{"formula": "GaRhMg2Ba", "sg": "#123", "xc": "r2SCAN", "volume [Å³/atom]": 25.0}
{"formula": "V2HfCaO8", "sg": "#119", "xc": "r2SCAN", "volume [Å³/atom]": 12.5}
{"formula": "Pd6V2Nb", "sg": "#12", "xc": "r2SCAN", "volume [Å³/atom]": 15.1}
{"formula": "Ti6CoNi2", "sg": "Amm2", "xc": "r2SCAN", "volume [Å³/atom]": 15.1}
{"formula": "CsBiS2O8", "sg": "#148", "xc": "r2SCAN", "volume [Å³/atom]": 16.9}
{"formula": "Sn2TeS", "sg": "#166", "xc": "r2SCAN+rVV10", "volume [Å³/atom]": 27.7}
{"formula": "InCo8Zr3", "sg": "#156", "xc": "r2SCAN", "volume [Å³/atom]": 13.9}
{"formula": "RuAgTl2Cl6", "sg": "#12", "xc": "r2SCAN+rVV10", "volume [Å³/atom]": 24.8}